Task: estimate the r²SCAN result for an O atom (bonded to 2 In and 2 Zn; 2.80 Å from the defect) at an O vacancy (charge 0; the missing O was bonded to 1 In, 1 Ga and 1 Zn; nearest metals Ga at 1.6 Å, In at 1.8 Å, Zn at 1.9 Å, Zn at 3.1 Å and Zn at 3.1 Å) in low-density amorphous InGaZnO$_{4}$ (5.53 g/cm³) (remark: not checked against measurements; a learned potential made the glass; includes a lasting rearrangement of the glass; with the core hole its sign may differ).
Answer: initial-state O 1s core-level binding energy shift relative to the O average in the defect-free film 0.09 eV and initial-state O 1s core-level binding energy shift relative to the same atom in the defect-free structure 0.17 eV

Q: What does LDA on rescaled PBEsol geometries give for the step along [1-11] on the (110) surface of W in Im-3m (unreconstructed, one layer high) (remark: not checked against measurements; not resolved from the numerical error)?
A: The prefactor A of the repulsive energy per unit length A/w² between steps a distance w apart is -60 meV Å.

Task: estimate the LDA on r2SCAN+rVV10 geometries result for an unsupported (001) nanosheet comprising 6 cationic layers of orthorhombic Pca21-Hf$_{0.5}$Zr$_{0.5}$O$_{2}$ (polarization along the c axis, alternating Hf/Zr layers, per 26 Å² surface cell: 4 adsorbed H$_{2}$O per side, 1 H⁺ moved from the positive to the negative side) (remark: not checked against measurements).
Answer: surface energy γ (mean of both faces, relative to the crystal and free H2O at 0 K) -1.78 J/m^2, E$_{rel}$ w.r.t. monoclinic P21/c bulk and H$_{2}$O(g) at 0 K -444.9 meV per cation and energy of the parent bulk crystal relative to the bulk monoclinic (P21/c) phase 43.9 meV per cation

Task: estimate the optB88-vdW//r2SCAN+rVV10 result for bis(cyclopentadienyl)dimethylhafnium adsorbed on wz-CoO(0001) with 5.7 bridging OH nm⁻², as a model of the native oxide on cobalt (1.40 nm² surface unit cell) (remark: not checked against measurements; this method nearly closes the oxide's gap).
Answer: non-dissociative adsorption energy (negative if bound) -0.87 eV

Q: What does PBE0-D3(BJ)/SMD//B3LYP-D4 give for the aqueous cleavage of the Si-O bond of Si(CH3)3-OSiH3 (a cluster model of a low-k organosilicate) by acid hydrolysis with H3O⁺ (3 further explicit waters, etchant at 1 mol/L, direct path with no adduct) (remark: this method missed its lab check; probably too high, as the hydronium must stay beside the bond)?
A: The Gibbs free energy barrier at 25 °C (largest rise from the reactants or any preceding minimum) is 98.8 kJ/mol and the log10(k$_{Eyring}$/s⁻¹) per bond at 25 °C with 1 mol/L etchant is -4.5.

Q: What does LDA on r2SCAN geometries give for glide on (111) with slip vector 1/2[1$\bar{1}$0] in Ir$_{3}$Ta in Pm$\bar{3}$m (cut between adjacent atomic planes with a spacing of 2.25 Å) (remark: not checked against measurements)?
A: The unstable stacking-fault energy, also relaxed sideways is 1478 mJ/m².

Task: estimate the PBEsol result for the band of the symmetric Mo-O stretch of O bonded to Mo (one mode per cell) at the reacting site after the step Si-H* + MoO2Cl2 → Si-MoO2Cl* + HCl on H-passivated Si(111) surface with one H bonded to each top-layer Si (1.2 nm² supercell) (remark: not checked against measurements; the product may have lower forms; rough, from few k-points).
Answer: total in-plane IR intensity per cell (both components added) 80 km/mol

Task: estimate the RPBE//rev-vdW-DF2 result for the reaction TiI4* + SiI3* → TiI3* + SiI4* on Si-terminated C49-TiSi2(021) (axes a < c < b) (remark: the surface itself rearranges; an adsorbate has partly split; close to its periodic image, so may depend on the cell's size; further bonds break past the saddle).
Answer: activation barrier with respect to the separately adsorbed reactants 0.71 eV

Task: estimate the rev-vdW-DF2 result for Ta(HBr)(NH)Br$_{2}$* → Ta(NH)Br$_{2}$* + HBr* on the N-terminated ε-TaN(10$\bar{1}$1) surface.
Answer: transition-state Ta–Br bond length for the bond being broken 3.79 Å, ν$_{imag}$ of the transition state (magnitude, slab frozen) 29 cm-1, net atomic Bader charges summed over the adsorbate in the transition state -0.46 e and change in forward activation energy on including zero-point energy 0.00 eV

Task: estimate the PBEsol on r2SCAN+rVV10 geometries result for TiO$_{2}$ (rutile) ((101) film clamped to the lattice of SnO2, space group Pc, the ideal rutile cell's axes) (remark: not checked against measurements).
Answer: mean Born dynamical charge of titanium in the a direction 5.40 e, mean Born charge of titanium in the b direction 5.48 e, mean Z*$_{cc}$(Ti) 7.19 e, mean Born dynamical charge of oxygen in the a direction -2.70 e, mean Born charge of oxygen in the b direction -2.74 e and mean Z*$_{cc}$(O) -3.59 e

Q: What does ωB97M-V//ωB97X-D3(BJ) give for the gas-phase reaction MoOCl4 + SiH(OSiH3)3 → MoO(Si(OSiH3)3)Cl3 + HCl (second reactant: a molecular model of a hydride; surface modeled: silica) (remark: not checked against measurements; a species has a lower, rearranged form)?
A: The H(products) − H(reactants) at 298 K is 7.0 kJ/mol, the reaction Gibbs free energy (T = 100 °C, p = 1 bar) is 19.7 kJ/mol, the reaction Gibbs free energy (T = 200 °C, p = 1 bar) is 22.9 kJ/mol, the reaction Gibbs free energy (T = 300 °C, p = 1 bar) is 25.9 kJ/mol and the reaction Gibbs free energy (T = 400 °C, p = 1 bar) is 28.8 kJ/mol.

Task: estimate the r2SCAN on r2SCAN+rVV10 geometries result for a surface Al atom (bonded to 6 Ni and 3 Al, and to Cl of the adsorbate; 0.1 Å above the adsorbate-free surface's top heavy atom; one of 4 alike) beside intact adsorbed TiCl4 on bare NiAl(110) (coverage 1.08 per nm²).
Answer: ground-state QTAIM charge of Al 1.72 e and q$_{Bader}$(Al) with the core hole (hole charge included) 0.23 e

Task: estimate the harmonic transition-state theory on r2SCAN+rVV10//rev-vdW-DF2 result for the reaction Ti(N(CH3)2)2Cl* → Ti(N(CH3)2)Cl* + N(CH3)2* on Al-terminated Al3Ti(110) (remark: the same calculation in rev-vdW-DF2 missed its lab check on barriers; may include the slab's own magnetism; the program warned about an electronic state).
Answer: lg(k$_{rev}$/s⁻¹) at 300 °C, site-normalised, unit coverages 4.9

Task: estimate the transition-state theory on HSE06-D3(BJ)//r2SCAN+rVV10 with a CCSD(T) cluster correction result for the reaction SiH2CH3* + H* → SiH2* + CH4(g) (elimination from an adsorbed fragment; the group's CH3 leaves with the other site's H) at two bonded surface atoms (Ge-SiH2CH3 and Ge-H) on otherwise hydrogen-terminated Si(110) surface (1.25 nm² surface cell) (remark: not checked against measurements).
Answer: log10 of the rate constant of crossing the barrier in s⁻¹ (from the start of the path, 400 °C) -7.4, log10 of the rate constant of crossing the barrier in s⁻¹ (from the start of the path, 600 °C) -2.6, log10 of the rate constant of crossing the barrier in s⁻¹ (from the start of the path, 800 °C) 0.4 and log10 of the rate constant of crossing the barrier in s⁻¹ (from the start of the path, 1000 °C) 2.5

Task: estimate the PBEsol result for Cu at the coincidence interface of Mo(110) with O-terminated α-quartz SiO2(0001) (one solute atom per 1.19 nm², matched at 17:6 surface cells, rotated by 4.7°, SiO2 strained by -0.9% and -4.3%) (remark: not checked against measurements; an idealized interface, with no sites tried inside the SiO2; the partner has distorted).
Answer: E$_{seg}$ at the most favorable segregation site, relative to a substitutional site in bulk Mo (negative if bound) -1.41 eV

Q: What does HSE06 on r2SCAN+rVV10 geometries give for Al,Nb co-doped antipolar orthorhombic Pbca ZrO$_{2}$ with 12.5% Al and 12.5% Nb on the cation sites (no applied stress, one SQS realization with cell contents Zr$_{24}$Al$_{4}$Nb$_{4}$O$_{64}$) (remark: not checked against measurements)?
A: The top of the occupied states relative to that of the polar Pca2_1 phase, anion-aligned is -0.01 eV and the ΔE$_{C}$ relative to the polar Pca21 phase (aligned at the anions) is -0.26 eV.

Task: estimate the r2SCAN+rVV10 result for TiCl4 adsorbed on GaAs(110), with one OH on each top Ga and one H on each top As (coverage 0.74 per nm², intact) (remark: the surface is metastable, as it has a lower form; at best metastable, as a reacted form is lower in r2SCAN+rVV10).
Answer: shortest bond from adsorbate Ti to surface O 2.08 Å, min. d(H···Cl), H-bond with surface O-H as the donor 2.45 Å and largest change in titanium-chlorine bond length on adsorption 0.079 Å

Task: estimate the PBEsol result for the band of the C-F stretch of CF bonded to C and two F (mixed with the skeletal bend at C bonded to C and three F; one mode per cell) at the reacting site after the step OH* + CF3COOH → O2CCF3* + H2O on hydroxylated m-HfO$_{2}$($\bar{1}$11) (2.3 terminal OH and 2.3 μ-OH per nm²) (1.3 nm² supercell) (remark: the product may have lower forms).
Answer: bond length averaged over the stretching bonds 1.341 Å

Task: estimate the optB88-vdW//r2SCAN+rVV10 result for the reaction SiH2(NEt2)2 → SiH(NEt2)2* + H* (SiH2(NEt2)2 = bis(diethylamino)silane) at a full inhibitor layer of aniline (bound by aniline → C6H6N* + ½ H2; 2.6 per nm²) on clean Mo(110) (1.54 nm² surface unit cell) (remark: not checked against measurements; a product has no bond to the surface, and might desorb).
Answer: reaction energy to the adsorbed products, relative to the separated reactants 0.51 eV

Q: What does HISS give for a Fe interstitial defect (Fe$_\text{i}$) in beta-Si$_{3}$N$_{4}$ in P6$_{3}$/m (spin-polarized, total moment 4 μB at charge state +2 and 3 μB at charge state +1) (remark: such barriers missed their lab check, and real ones can be far lower)?
A: The hole capture barrier E$_{b}$ (classical, CCD, initial charge state q = +1) is 0.60 eV and the Marcus barrier for hole capture in charge state +1 is 0.61 eV.

Q: What does rev-vdW-DF2 give for the reaction cyclo[C(CH2CH3)(Si)CHCHCHCH]* → (EtCp)* + Si* on Ni/Si-terminated NiSi(111) (remark: not checked against measurements)?
A: The ΔE$_{rxn}$ (species adsorbed separately) is -0.78 eV.

Q: What does DLPNO-CCSD(T)/CBS//B3LYP-D4 plus ωB97M-V/SMD solvation give for the aqueous reaction HF + SiH2F(GeH3) → SiH2F2 + GeH4 (undissociated molecules at 1 mol/L in pure water, no explicit solvent) (remark: checked against only a few measurements; the continuum hydrates HF too weakly)?
A: The ΔG$_{rxn}$ at 25 °C is -128.7 kJ/mol.

Task: estimate the PBEsol result for monoclinic (P21/c) ZrO2 (clamped to the polar phase's (001) plane at +2% biaxial strain, in its own lowest orientation) (remark: not checked against measurements).
Answer: shortest axis of the pseudocubic unit cell 5.147 Å, intermediate pseudocubic lattice parameter 5.152 Å and long-axis lattice parameter of the pseudocubic cell 5.362 Å

Task: estimate the CCSD(T)//PBE0-D3(BJ) result for the gas-phase reaction HfH(OMe)3 → Hf(OMe)3 + H (remark: not checked against measurements).
Answer: bond dissociation enthalpy at 298 K 334.0 kJ/mol